{"formula": "lanthanum copper palladium oxide (La₂CuPdO₆)", "sg": "#14", "xc": "DFT-r2SCAN", "ΔHf [eV atom⁻¹]": -2.23}
{"formula": "copper thorium sulfide (Cu₂Th₃S₇)", "sg": "#173", "xc": "DFT-r2SCAN", "Cu 3d orbital occupancy per atom": 9.6, "centre of gravity of the occupied Cu 3d states with respect to the top of the valence band [eV]": -2.17, "Th 6d orbital occupancy per atom": 2.3, "Th 5f orbital occupancy per atom": 0.6, "centre of gravity of the occupied Th 5f states with respect to the top of the valence band [eV]": -2.03, "S 3p orbital occupancy per atom": 4.6}